Formula, Symmetry, System, Method, Result
AgLiWO4, I-4, constrained to the NaLiWO4 lattice, PET-OMat-S (machine-learned potential), c44 14.95 GPa; ν_VRH 0.354; v_L (polycrystal) 3.024 km/s; transverse sound velocity v_t of the polycrystalline aggregate 1.438 km/s; Debye temperature derived from elastic moduli 187.3 K
Y2SnTe4, Cm, at 1.5 GPa, DFT (LDA), "calculated direct gap E_g,dir 0.707 eV"
TaCoSi, Pnma, -, DFT (r2SCAN), Debye temperature derived from elastic moduli 509.4 K
ordered Ga0.8Al0.2P, I-4m2, at 1.5 GPa, hybrid DFT (HSE06), strong optical absorption onset E_onset at 10 μm⁻¹ 3.596 eV; reflectivity at 589 nm 26.50 %; index of refraction n for 589 nm light 3.122; optical extinction coefficient at a wavelength of 589 nm 0.000; optical extinction coefficient at a wavelength of 193 nm 2.984
Sr2Os4GeP3, Amm2, -, DFT (r2SCAN), cell volume per atom 18.5 Å^3/atom
Li2HfBr6, P-31m, -, HSE06+D3(BJ), "calculated direct gap E_g,dir 4.391 eV; orientationally averaged effective hole mass (harmonic average) 0.931 m_e"
TaNbTe, P4mm, -, DFT (LDA), average DOS within approximately ±0.2 eV of the Fermi level 0.764 states/eV per atom
Sc2LiAgS4, Ima2, -, hybrid DFT (HSE06), ΔE_f -1.62 eV per atom